First-principles data

baddeleyite-type hafnium(IV) oxide, interstitial oxygen adjacent to a hydrogen interstitial, net spin 1 μB at charge -2 and 0 μB at charge -3, in a metastable form at charge -2 by HISS (remark: one charge is never the lowest (negative U); the pair isn't bound at some charges; the host also self-traps holes; such values missed their lab check) → FWHM at 0 K of the luminescence from hole capture by a centre of charge -3 0.59 eV
unsupported (011) nanosheet comprising 8 cationic layers of orthorhombic Pca21-Hf0.5Zr0.5O2, polar axis c, Hf and Zr in alternate planes, with 4 H2O taken up on each face and 1 × (H⁺ taken off on the positive face and H⁺ added on the negative face) per 37 Å² cell by r2SCAN+rVV10 (remark: not checked against measurements; the bare film is only metastable) → H2O uptake energy per cell with respect to the clean slab (negative values favor uptake) -11.645 eV
bulk AlP (F-43m) in which 1.56% of the phosphorus sites are occupied by sulfur (impurity density 3.8×10²⁰ cm⁻³), periodic array of neutral dopants, at the undoped r2SCAN lattice, no spin-orbit coupling by HSE06 on r2SCAN geometries (remark: not checked against measurements) → no. of mobile electrons per dopant atom 1, theoretical undoped host band gap 2.286 eV
dissociation of adsorbed MoO2Br2 into adsorbed MoO2Br and Br on NH-precovered Mo(321) (12.6 NH per nm²), 1.11 nm² cell by RPBE//rev-vdW-DF2 (remark: the clean surface's value is doubtful) → coverage-induced shift of the transition-state energy from its clean-surface value, both relative to the gas phase 2.34 eV
amorphous Al2O3 between TaN(001) electrodes with 4.8 more O per nm², Al atom (bonded to 4 O at 1.74 to 1.84 Å; 2.0 Å from the defect's centre; 4.0 Å into the amorphous Al2O3 from the electrode's outer plane) at an O vacancy (2.0 Å into the amorphous Al2O3 from the electrode's outer plane) in a stack by PBEsol ΔSCF on r2SCAN geometries (remark: atoms' shifts narrowly missed their lab check; one small model of the interface; the stack has a lower, rebuilt form; includes a wider rearrangement of the stack; the oxide's binding energies are probably too high) → Al 2p BE (vs. E_F, calibrated to one measured line) 75.40 eV
alpha-cristobalite SiO2 (101) surface carrying 4.9 × 10¹⁴ single silanols/cm², band of the symmetric N-C stretch of CH3 bonded to N (mixed with the torsion of OH bonded to Si; Si-O stretch of OH bonded to Si; the lower in wavenumber of 2 such; one mode per cell) at the reacting site after the step O-H* + SiMe2(NMe2)2 → O-SiMe(NMe2)2* + CH4, 1.6 nm² cell by PBEsol (remark: not checked against measurements; the product may have lower forms) → IR intensity per cell with the field normal to the surface 41 km/mol
amorphous InGaZnO4 of low density (5.24 g/cm³), Ga atom (neighbours O at 1.80, 1.84, 1.85 and 1.86 Å; nearest metal In at 2.97 Å; 4.5 Å from the defect) at an O vacancy holding one H (charge 0; as H on metal; the missing O was bonded to 2 Ga and 1 Zn; nearest metals Zn at 1.6 Å, Ga at 1.9 Å, Ga at 2.7 Å, Zn at 2.8 Å and Zn at 3.6 Å) by HSE06 on r2SCAN geometries (remark: not checked against measurements; a learned potential made the glass; this method's Ga and In couplings were 30 to 70% too small in two measured radicals; the isotropic part lacks core polarization; this form is never the stable one in HSE06) → A_iso(⁶⁹Ga) 42.7 MHz, ⁶⁹Ga principal hyperfine coupling (smallest in magnitude) 40.3 MHz, intermediate-magnitude principal value of the ⁶⁹Ga hyperfine tensor 40.6 MHz, ⁶⁹Ga HFC tensor principal value of greatest magnitude 47.1 MHz
Ga7AlAs8 (space group F-43m), substitutional erbium on the gallium site, an ordered alloy, on the 24g site with 4 As neighbours at a mean 2.46 Å by r²SCAN → QTAIM charge of the Er atom with the defect in the 0 charge state 1.70 e
4H-carborundum, fluorine interstitial adjacent to substitutional chlorine on the carbon site, 4H polytype, charge -1, spin 1/2, on the hexagonal site of C, about C1 symmetry by DD-PBE0 on HSE06 geometries → N↑ − N↓ summed over all C atoms 0.30 electrons, N↑ − N↓ summed over all Cl atoms 0.02 electrons, N↑ − N↓ summed over all F atoms 0.00 electrons, N↑ − N↓ summed over all Si atoms 0.68 electrons
clean Si(001)-2×1 apart from a top layer of Ge, reaction SbH* → Sb* + H* (decomposition of an adsorbed fragment; the group's H moves to a surface Ge atom that is bonded to its site) bridging neighbouring atoms of two dimers in one row (Ge and Ge), 2.36 nm² cell by r2SCAN+rVV10 → saddle-point distance R(H···Ge) of the bond formed in the reaction 1.93 Å, TS bond length of the scissile Sb-H bond 1.92 Å, transition-state ν_imag (lower bound) 229 cm^-1
a 2-atom Zn cluster on TiN(111), with a full layer of O in the places of the next N, lowest form found, unreacted with the surface by r2SCAN+rVV10 (remark: this method missed its lab check; an idealized termination) → per-atom dissociation energy of the supported cluster into isolated adatoms 0.57 eV, detachment energy of one atom to an isolated adatom 1.15 eV, E/atom above the bulk metal 0.95 eV, binding energy per atom relative to free atoms (positive = bound) 0.74 eV
wurtzite AlN (space group P63mc), Ge on Al's site next to Ti on Al's site, charge -1, spin 1/2, about Cs symmetry by HSE06 → N↑ − N↓ summed over all Al atoms 0.04 electrons, N↑ − N↓ summed over all Ge atoms 0.03 electrons, N↑ − N↓ summed over all N atoms 0.08 electrons, N↑ − N↓ summed over all Ti atoms 0.85 electrons